First-principles data

When the reaction Ni(CH2CHCH2)(Cp)* → Ni(CH2CHCH2)* + (Cp)* on Ni/Si-terminated NiSi(111) precovered with 2.6 N(CH3)2 per nm² (1.16 nm² surface supercell) is calculated with harmonic transition-state theory on optB88-vdW//rev-vdW-DF2 (remark: the same calculation in rev-vdW-DF2 missed its lab check on clean surfaces' barriers; the layer rearranges into a higher form than its reference, and a lower one may exist; the barrier may be too high, as the path starts above the reactants' lowest state; may be too fast, as any rise to the separated fragments isn't counted), the log10 of the rate constant of the forward reaction in s⁻¹ at 200 °C is 4.4, the log10 of the rate constant of the forward reaction in s⁻¹ at 300 °C is 5.9 and the log10 of the rate constant of the forward reaction in s⁻¹ at 400 °C is 6.9.